Calculations on the O atom (of those within 4 Å) whose 1s level changes most at an O vacancy (charge 0) in InGaZnO₄ in the amorphous phase with HSE06 ΔSCF on r²SCAN geometries (remark: not checked against measurements; a learned potential made the glass; some sites may ionize in a larger cell; some sites include a lasting rearrangement of the glass) yield an O 1s core-level shift (CLS) from the mean O 1s binding energy of the defect-free film, averaged over the 6 sites with 2 In and 1 Ga nearest neighbours of -0.40 eV, an average O 1s binding energy shift of the 8 O atoms coordinated by 2 In, 1 Ga and 1 Zn, with respect to the O average in the defect-free film of 0.24 eV, an O 1s core-level shift (CLS) from the mean O 1s binding energy of the defect-free film, averaged over the 3 sites with 2 In and 2 Zn nearest neighbours of -0.57 eV, an O 1s core-level shift (CLS) from the mean O 1s binding energy of the defect-free film, averaged over the 3 sites with 3 In and 1 Ga nearest neighbours of -0.37 eV, an O 1s core-level shift (CLS) from the mean O 1s binding energy of the defect-free film, averaged over the 4 sites with 1 In and 2 Ga nearest neighbours of -0.13 eV and an average O 1s binding energy shift of the 7 O atoms coordinated by 1 In, 1 Ga and 1 Zn, with respect to the O average in the defect-free film of -0.08 eV. With r²SCAN ΔSCF, we obtain for an O atom (bonded to 1 Ti at 1.96 Å and 2 Hf at 2.02 to 2.04 Å; 0.1 Å from the defect's centre; 1.9 Å into the monoclinic HfO2(010) from the electrode's outer plane) at an O vacancy (2.0 Å into the monoclinic HfO2(010) from the electrode's outer plane) in a stack of monoclinic HfO2(010) between TiN(001) electrodes with 3.7 more O per nm² (remark: atoms' shifts narrowly missed their lab check; one small model of the interface; includes a wider rearrangement of the stack; atoms move off their sites; the defect has rebonded away from its first site) an O 1s BE shift vs. the same atom without the defect of -0.45 eV. Calculations on an O atom (bonded to 2 Si at 1.64 to 1.65 Å with an angle of 152°; 1.6 Å from the defect's centre; 0.1 Å into the Si from the Si/SiO2 interface at the channel's lower face) at a Si dangling bond (backed by two Si and one O) (charge 0; spin moment 1 μB; 0.6 Å into the Si from the Si/SiO2 interface at the channel's lower face) in a stack of HfO2/SiO2 on Si(001) (model 2) with r²SCAN ΔSCF on HSE06 geometries (remark: atoms' shifts narrowly missed their lab check; one small model of the interface; the mean of any spin-split line; includes this model's interface dipole) yield an O 1s CLS vs. the average BE in the interior of the defect-free a-SiO₂ layer atop the channel of -1.48 eV. With r²SCAN ΔSCF, we obtain for a Ge-on-Hf substitution (GeHf) in ordered Hf₀.₅Zr₀.₅O₂ (space group Pc, monoclinic) (polar orthorhombic phase, Hf and Zr in alternate (001) planes, charge -2, atom: O with 2 Zr at 2.06 to 2.18 Å, 1 Hf at 2.07 Å and 1 Ge at 2.66 Å, 2.7 Å from the defect) (remark: such values missed their lab check) an O 1s core-level shift relative to the same site in the perfect crystal of -1.00 eV, a ΔE_B(O 1s) relative to the perfect-crystal O site average of -0.78 eV, an O 1s BE shift due to initial-state effects, relative to the same lattice site in the pristine bulk of -0.85 eV and a final-state term of the O 1s CLS (referenced to the equivalent site in the defect-free bulk) of -0.15 eV. Calculations on an O atom (bonded to 2 Si at 1.60 to 1.66 Å with an angle of 158°; 3.2 Å from the defect's centre; 0.7 Å into the amorphous SiO2 from the interface) at a Si dangling bond (backed by three Si, a centre of the Pb family) (charge -1; 0.4 Å into the Si from the interface) in a stack of crystalline Si(110) with a nitrided SiO₂ overlayer with HSE06 ΔSCF (remark: atoms' shifts narrowly missed their lab check; one small model of the interface) yield an O 1s chemical shift from the average binding energy in the bulk-like region of the amorphous SiO₂ in the absence of the defect of -1.47 eV. Calculations on an O atom (bonded to C and Si of the surface) of reacted atomic O (turned into CH3O (with CH3 from the slab, on Si)) on α-cristobalite SiO2(101) with 4.9 Si-CH3 per nm² (coverage 0.61 per nm²) with HSE06 ΔSCF on r²SCAN+rVV10 geometries (remark: not checked against measurements; other products may be lower) yield an O 1s CLS relative to O coordinated to 2 H in an isolated H₂O molecule of -2.64 eV. Calculations on an O atom (neighbours Ga at 1.83 Å (which has 4 O), Ga at 1.89 Å (4 O), Zn at 2.01 Å (4 O)) in In-Ga-Zn oxide (amorphous, 1:3:2 metal atomic ratio) (pristine structure from quench run 4) with HSE06 ΔSCF on r²SCAN geometries (remark: not checked against measurements; a learned potential made the glass) yield an O 1s XPS binding energy shift vs. the mean over O atoms in the defect-free film of 0.15 eV. With r²SCAN ΔSCF, we obtain for an O atom (of a hydroxyl; neighbours In at 2.17 Å (which has 6 O), In at 2.27 Å (5 O); H at 0.966 Å; 0.97 Å from the defect) at an O vacancy holding two H (charge +2; as one H on metal and a hydroxyl; the missing O was bonded to 2 In and 1 Ga; nearest metals Ga at 1.8 Å, In at 2.2 Å, In at 2.4 Å, Ga at 3.4 Å and Zn at 3.5 Å) in In-Ga-Zn oxide (amorphous, 3:1:2 metal atomic ratio) (remark: a learned potential made the glass; without the cell's charged background, about 0.2 eV higher per unit of positive charge) an O 1s XPS binding energy shift vs. the mean over O atoms in the defect-free film of 1.26 eV. Calculations on an O atom (bonded to 2 Si at 1.62 Å with an angle of 147°; 1.6 Å from the defect's centre; 1.9 Å into the amorphous SiO2 from the interface) at a Si dangling bond (backed by two O and one Si) (charge 0; spin moment 1 μB; 1.4 Å into the amorphous SiO2 from the interface) in a stack of SiO₂-capped Si₀.₇₅Ge₀.₂₅(110) pseudomorphically strained to silicon with HSE06 ΔSCF (remark: atoms' shifts narrowly missed their lab check; one small model of the interface; the mean of any spin-split line) yield an O 1s BE shift vs. the same atom without the defect of -0.09 eV. With HSE06 ΔSCF on r²SCAN geometries, we obtain for an O atom (neighbours Zn at 1.97 Å (which has 4 O), Ga at 1.97 Å (5 O), Zn at 2.03 Å (5 O); 3.22 Å from the defect) at an O vacancy holding two H (charge 0; as two H on metals; the missing O was bonded to 2 Ga and 1 Zn; nearest metals Ga at 1.7 Å, Zn at 1.9 Å, Ga at 2.9 Å, Zn at 3.4 Å and Zn at 3.6 Å) in gallium zinc oxide (amorphous, 1 Ga per 5 Zn) (remark: not checked against measurements; a learned potential made the glass; includes a lasting rearrangement of the glass) an O 1s XPS binding energy shift vs. the mean over O atoms in the defect-free film of -0.90 eV. With r²SCAN ΔSCF, we obtain for an O atom (of a hydroxyl; neighbours Zn at 1.92 Å (which has 5 O), In at 2.26 Å (5 O); H at 0.974 Å; 0.97 Å from the defect) at interstitial H (charge -1; as a hydroxyl; nearest metals Zn at 2.5 Å, In at 2.8 Å, In at 2.8 Å, Ga at 3.0 Å and Ga at 3.1 Å) in In-Ga-Zn oxide (amorphous, 4:1:1 metal atomic ratio) (remark: a learned potential made the glass; it may ionize in a larger cell; metals trap two of the electrons, and in HSE06 such forms are almost never as stable as charge +1; without the cell's charged background, about 0.2 eV higher per unit of positive charge) an O 1s XPS binding energy shift vs. the mean over O atoms in the defect-free film of 0.50 eV. With r²SCAN ΔSCF on HSE06 geometries, we obtain for an O atom (bonded to 1 Si at 1.59 Å and 1 Ga at 1.79 Å with an angle of 121°; 0.7 Å into the amorphous SiO2 from the interface) in a stack of SiO₂ on (11̄00) GaN (remark: atoms' shifts narrowly missed their lab check; one small model of the interface) an O 1s binding energy shift relative to the average inside the amorphous SiO₂ of -1.39 eV. Calculations on Ca on Al's site in alpha-Al2O3 (space group R-3c) (charge -1, atom: O with 3 Al at 1.79 to 1.91 Å and 1 Ca at 2.08 Å, 2.1 Å from the defect) with PBEsol ΔSCF on r²SCAN geometries (remark: such values missed their lab check) yield an O 1s BE shift vs. pristine crystal of -1.03 eV. With r²SCAN ΔSCF on r²SCAN+rVV10 geometries, we obtain for an O atom (bonded to Ru; accepting an H bond from O; one of 2 alike) of intact adsorbed RuO4 on OH-terminated m-ZrO₂(1̄11) (4.5 bridging OH nm⁻²) (θ = 0.75 nm⁻²) (remark: not checked against measurements; a bond of the surface opens; less sure, as electrons probably drifted into a level that the hole pulls down) an O 1s core-level shift with respect to Ru-bound O in gaseous RuO₄ of -3.59 eV and a screening contribution to the O 1s binding energy shift with respect to O bound to Ru in gaseous RuO₄ of -2.46 eV. Calculations on an O atom (of a hydroxyl; neighbours Ga at 1.91 Å (which has 5 O), In at 2.23 Å (6 O), Zn at 2.24 Å (6 O); H at 0.994 Å; 0.99 Å from the defect) at interstitial H (charge +1; as a hydroxyl; nearest metals Ga at 2.3 Å, Zn at 2.5 Å, In at 2.6 Å, In at 2.9 Å and Ga at 2.9 Å) in In-Ga-Zn oxide (amorphous, 1:3:6 metal atomic ratio) with LAK ΔSCF on r²SCAN geometries (remark: a learned potential made the glass; without the cell's charged background, about 0.2 eV higher per unit of positive charge) yield an O 1s XPS binding energy shift vs. the mean over O atoms in the defect-free film of 1.21 eV. With r²SCAN ΔSCF on HSE06 geometries, we obtain for an O atom (bonded to 2 Al at 1.79 to 1.83 Å and 1 Zn at 2.11 Å; 4.1 Å from the defect's centre; 0.6 Å into the amorphous Al2O3 from the interface) at an O vacancy with 2 N in place of 2 O beside it (charge +2; 1.2 Å into the amorphous Al2O3 from the interface) in a stack of a-Al₂O₃-coated a-InGaZn₄O₇ (remark: atoms' shifts narrowly missed their lab check; one small model of the interface; includes a wider rearrangement of the stack; includes this model's interface dipole) an O 1s chemical shift from the average binding energy in the bulk-like region of the amorphous InGaZn₄O₇ in the absence of the defect of 1.09 eV. With r²SCAN ΔSCF, we obtain for an O atom (neighbours Zn at 1.84 Å (which has 3 O), Zn at 1.92 Å (4 O), Zn at 2.01 Å (4 O), Zn at 2.12 Å (5 O); 2.83 Å from the defect) at an O vacancy (charge +2; the missing O was bonded to 2 In and 1 Zn; nearest metals In at 2.3 Å, Zn at 2.3 Å, In at 2.7 Å, Zn at 2.8 Å and Zn at 2.9 Å) in indium zinc oxide (amorphous, 1 In per 3 Zn) (remark: not checked against measurements; a learned potential made the glass; without the cell's charged background, about 0.2 eV higher per unit of positive charge) an O 1s XPS binding energy shift vs. the mean over O atoms in the defect-free film of 0.26 eV. Calculations on an O atom (in C5H8O2; bonded to H and C; donating an H bond to O) of reacted acetylacetone (enol) (inserted into a surface Ge-Si bond) on Si0.5Ge0.5(100), with OH on each dimer's Si and H on its Ge, on alternate sides of the row (coverage 0.82 per nm²) with HSE06 ΔSCF on r²SCAN+rVV10 geometries (remark: not checked against measurements; one random arrangement of the alloy; other products may be lower) yield a core-level O 1s binding-energy shift (relative to O bonded to H and C in gaseous Hacac) of -1.36 eV. Calculations on a pair made of a missing O atom and a missing Sc atom (VO–VSc) in cubic scandium oxide (charge -1, on the Sc site with 6 O at 2.08 to 2.16 Å, atom: O with 3 Sc at 1.97 to 2.04 Å, 2.4 Å from the defect) with PBEsol ΔSCF on r²SCAN geometries (remark: such values missed their lab check) yield an O 1s BE shift vs. pristine crystal of -0.98 eV. With LAK ΔSCF on r²SCAN geometries, we obtain for a random atom in indium zinc oxide (amorphous, 1 In per 1 Zn) (in the absence of defects) (remark: not checked against measurements; a learned potential made the glass) a ΔE_B(O 1s) relative to the O average in the defect-free film (mean of the 4 sites coordinated to 4 In) of -0.14 eV, an O 1s core-level shift (CLS) from the mean O 1s binding energy of the defect-free film, averaged over the 4 sites with 1 In and 3 Zn nearest neighbours of -0.06 eV, a mean shift in Zn 2p core-electron binding energy (ΔCEBE) across 8 sites, measured from the zinc average in the defect-free film of 0.06 eV, a Zn 2p chemical shift with respect to the average Zn 2p binding energy in the defect-free film, lowest of 8 sites of -0.32 eV, a Zn 2p core-level shift (CLS) from the mean Zn 2p BE of the defect-free film, maximum across 8 sites of 0.33 eV and a dispersion (1 s.d.) of zinc 2p core-level shifts among 8 sites of 0.23 eV. Calculations on an O atom (in CO; bonded to C) of reacted Mo(CO)6 (split into C5MoO5 (on W) and CO (on W)) on bare (110)-oriented tungsten surface (θ = 0.88 nm⁻²) with r²SCAN ΔSCF on r²SCAN+rVV10 geometries (remark: not checked against measurements; other products may be lower) yield an O 1s XPS chemical shift (work function of the adsorbate-free surface added) from O bound to C in gas-phase molybdenum hexacarbonyl of -3.90 eV, an initial-state part of the O 1s shift (relative to O bonded to C in gaseous hexacarbonylmolybdenum, after adding the adsorbate-free surface's work function) of -0.92 eV and a final-state (screening) part of the O 1s shift (relative to O bonded to C in gaseous hexacarbonylmolybdenum, after adding the adsorbate-free surface's work function) of -2.98 eV. With r²SCAN ΔSCF, we obtain for an O atom (neighbours Ga at 1.83 Å (which has 4 O), Zn at 1.98 Å (4 O), In at 2.14 Å (5 O)) in In-Ga-Zn oxide (amorphous, 1:1:4 metal atomic ratio) (pristine structure from quench run 3) (remark: not checked against measurements; a learned potential made the glass) an O 1s XPS binding energy shift vs. the mean over O atoms in the defect-free film of -0.21 eV. Calculations on an O atom (bonded to 3 Al at 1.79 to 1.90 Å; 3.4 Å from the defect's centre; 3.8 Å into the amorphous Al2O3 from the interface) at an O vacancy (charge +2; 4.4 Å into the amorphous Al2O3 from the interface) in a stack of a-Al₂O₃-coated a-SiO₂ with HSE06 ΔSCF (remark: atoms' shifts narrowly missed their lab check; one small model of the interface; includes a wider rearrangement of the stack) yield an O 1s BE shift vs. the same atom without the defect of 1.11 eV. With HSE06 ΔSCF on r²SCAN+rVV10 geometries, we obtain for an O atom (bonded to Ru) of intact adsorbed RuO4 on amorphous Si3N4 with 4.3 NH2 and 4.3 NH per nm² (coverage 0.86 per nm²) (remark: not checked against measurements; one small patch, and a learned potential made the glass; the surface is metastable, as it has a lower form; a bond of the surface opens; less sure, as electrons probably drifted into a level that the hole pulls down; about the mean of a spin-split line) an O 1s core-level shift with respect to Ru-bound O in gaseous RuO₄ of -5.56 eV. With RPBE ΔSCF on r²SCAN+rVV10 geometries, we obtain for an O atom (bonded to O, and to Ir of the surface) of intact adsorbed O2 on p(2×2)-O/Ir(111) (0.25 ML, fcc hollow) (θ = 0.98 nm⁻²) (remark: not checked against measurements) a ΔBE(O 1s) vs. O bonded to 2 H in gas-phase H₂O, after adding the work function Φ of the adsorbate-free surface of -3.71 eV. Calculations on a pair made of a H interstitial defect and an O interstitial defect (Hᵢ–Oᵢ) in germanium-I (at the measured lattice, charge +1, atom: O with 1 H at 0.98 Å and 2 Ge at 1.91 Å, part of the defect) with r²SCAN ΔSCF (remark: such values missed their lab check; one k-point can split like atoms by about 0.3 eV) yield an O 1s core-level shift with respect to the oxygen interstitial in the 0 charge state of 2.86 eV, an initial-state contribution to the O 1s core-level shift relative to interstitial O in charge state 0 of 2.33 eV and a final-state relaxation contribution to the O 1s BE shift (reference: O interstitial at charge 0) of 0.53 eV. With LAK ΔSCF on r²SCAN geometries, we obtain for an O atom (bonded to 3 Al at 1.77 to 1.90 Å; 2.4 Å from the defect's centre; 4.1 Å into the amorphous Al2O3 from the electrode's outer plane) at an O vacancy (3.8 Å into the amorphous Al2O3 from the electrode's outer plane) in a stack of TiN(001)/a-Al₂O₃/TiN(001) MIM structure with 5.2 added oxygen atoms per nm² (remark: atoms' shifts narrowly missed their lab check; one small model of the interface; the stack has a lower, rebuilt form) an O 1s BE shift vs. the same atom without the defect of 0.71 eV. Calculations on an O atom (bonded to 1 Al at 1.76 Å and 1 In at 2.14 Å with an angle of 103°; 0.2 Å into the amorphous Al2O3 from the interface) in a stack of Al₂O₃ film on the In-terminated InP(001) substrate with r²SCAN ΔSCF on HSE06 geometries (remark: atoms' shifts narrowly missed their lab check; one small model of the interface) yield an O 1s binding energy shift relative to the average inside the amorphous Al₂O₃ of -1.37 eV. Calculations on an O atom (neighbours Ga at 1.85 Å (which has 4 O), Ga at 1.86 Å (4 O), Ga at 1.92 Å (4 O); 2.78 Å from the defect) at an O vacancy holding one H (charge +1; as H on metal; the missing O was bonded to 2 Ga and 2 Zn; nearest metals Ga at 1.9 Å, Zn at 2.0 Å, Zn at 2.3 Å, Ga at 2.4 Å and Ga at 3.2 Å) in gallium zinc oxide (amorphous, 5 Ga per 1 Zn) with LAK ΔSCF on r²SCAN geometries (remark: not checked against measurements; a learned potential made the glass; without the cell's charged background, about 0.2 eV higher per unit of positive charge) yield an O 1s XPS binding energy shift vs. the mean over O atoms in the defect-free film of 1.10 eV. With r²SCAN ΔSCF on r²SCAN+rVV10 geometries, we obtain for an O atom (in C2H6HfO2; bonded to C and Hf, and to Hf of the surface) of the adsorbed product of the step O-H* + O-Hf(OMe)3* → (O)2Hf(OMe)2* + MeOH (earlier: Hf(OMe)4 monomer binds at O-H and loses OMe as MeOH) on hydroxylated monoclinic HfO2(-111), with 2.3 terminal OH and 2.3 bridging OH per nm² (coverage 0.76 per nm²) (remark: not checked against measurements; the product may have lower forms) an O 1s core-electron binding energy shift (ΔCEBE) relative to O bonded to both C and Hf in gas-phase tetramethoxyhafnium of -0.47 eV, an initial-state part of the O 1s shift (relative to O bonded to C and Hf in gaseous Hf(OMe)4) of 0.82 eV and a final-state (screening) part of the O 1s shift (relative to O bonded to C and Hf in gaseous Hf(OMe)4) of -1.29 eV. Calculations on a pair made of an As-on-Ge substitution and a H interstitial defect (As_Ge–Hᵢ) in rutile germanium dioxide (charge 0, atom: O with 1 H at 0.98 Å, 2 Ge at 1.92 Å, 1 As at 2.31 Å and 1 O at 2.44 Å, 1.0 Å from the defect) with PBEsol ΔSCF on r²SCAN geometries (remark: such values missed their lab check) yield an O 1s BE shift vs. pristine crystal of 1.03 eV. Calculations on an O atom (bonded to 3 Si at 1.82 to 1.83 Å; 5.0 Å from the defect's centre; 3.3 Å into the amorphous SiO2 from the interface) at an O vacancy (charge +2; 0.5 Å into the monoclinic HfO2 from the interface) in a stack of m-HfO₂(001)/a-SiO₂ heterostructure with PBEsol ΔSCF on HSE06 geometries (remark: atoms' shifts narrowly missed their lab check; one small model of the interface; atoms move off their sites; includes this model's interface dipole; not converged with the cell's size) yield an O 1s BE shift vs. the mean BE inside defect-free m-HfO₂ of 4.23 eV and a frozen-orbital (initial-state) contribution to the O 1s BE shift relative to the mean line of the defect-free monoclinic HfO₂ interior of 3.31 eV.